DFT results

Pd(ads) on the MnP-type PdSi(001) surface (Si termination), ideal cut, lowest-energy termination; r2SCAN + transition-state theory with r2SCAN vibrations (remark: this method missed its lab check on pure metals' adatoms; its lowest form is 2 × Si vacancy plus 2 × Si adatom plus Pd adatom; a lower path may exist; a lower form of the defect may exist; may depend on the cell's size; this ideal face wouldn't be stable in equilibrium); decimal logarithm of the defect diffusivity in cm²/s for surface migration across [010] at 300 °C: -16.1